Calculated properties

| Formula | Symmetry | System | Method | Result |
|---|---|---|---|---|
| orthorhombic Co2C | Pnnm, #58 | -2.4% uniaxial strain along [100] | r2SCAN | longest C–neighbour distance in the first coordination sphere 1.887 Å; average transverse strain 0.868 % |
| orthorhombic Au3Zn | Cmmm, #65 | - | HSE03 | DOS near E_F (about ±0.2 eV) 0.265 states/eV per atom; mean Fermi velocity ⟨v_F⟩ 10.51 10⁵ m/s |